Simulation summary

## BiNb₃SbTe₅(110) (Fmm2, #42)
r²SCAN+rVV10 results
E_vac − E_F: 4.7 eV

## TiNb(111) (Cmmm, #65)
r²SCAN results
E_vac − E_F: 4.3 eV

## Heusler Co₂MnSn(110)
r²SCAN results
E_vac − E_F: 4.5 eV

## CsTi₃Bi₅(0001) (P6/mmm, #191)
r²SCAN+rVV10 results
E_vac − E_F: 2.4 eV

## rock salt MnN(210)
r²SCAN results
E_vac − E_F: 3.9 eV

## CoNi2Si6 (Immm), (100) surface, no spin
r²SCAN results
E_vac − E_F: 4.9 eV

## La4IrO7 (C2/m), (100) surface
r²SCAN results
E_vac − E_F: 1.4 eV

## CaAl₂Ge₂(011̄1) (P3̄m1, #164)
r²SCAN results
E_vac − E_F: 3.6 eV

## Y3GaN (Pm-3m), (110) surface
r²SCAN results
E_vac − E_F: 2.7 eV

## TiV2N3 (R-3m), (01-15) surface
r²SCAN results
E_vac − E_F: 3.9 eV

## VW₂Si₆(103) (I4/mmm, #139)
r²SCAN results
E_vac − E_F: 5.1 eV

## Sr6CaY2O9 (P-31m), (2-1-12) surface
r²SCAN+rVV10 results
E_vac − E_F: 3.2 eV

## PdBi₂(001) (I4/mmm, #139)
r²SCAN+rVV10 results
E_vac − E_F: 3.8 eV

## Ta5GaSn2 (I4/mcm), (211) surface
r²SCAN results
E_vac − E_F: 4.0 eV

## Tb₂InGe₂(301) (P4/mbm, #127)
r²SCAN results
E_vac − E_F: 3.8 eV

## TiRu₄BeSi₂(110) (I4₁/amd, #141)
r²SCAN results
E_vac − E_F: 4.7 eV

## LiSrB₂(001) (I4/mmm, #139)
r²SCAN+rVV10 results
E_vac − E_F: 3.6 eV

## CaY₃O₂N₂(0001) (R3̄m, #166)
r²SCAN results
E_vac − E_F: 3.5 eV

## ZrBeB(101̄3) (P6₃/mmc, #194)
r²SCAN results
E_vac − E_F: 3.7 eV

## Tc₂Os₃C(101̄0) (P3̄m1, #164)
r²SCAN results
E_vac − E_F: 4.9 eV

## TiTaRe₂(101̄1) (R3̄m, #166)
r²SCAN results
E_vac − E_F: 3.9 eV

## NaAg2 (Fd-3m), (311) surface
r²SCAN results
E_vac − E_F: 3.5 eV

## Bi₃Sb₄(101̄7) (R3̄m, #166)
r²SCAN+D4 results
E_vac − E_F: 4.0 eV

## V₃W(210) (Pm3̄n, #223)
r²SCAN results
E_vac − E_F: 4.2 eV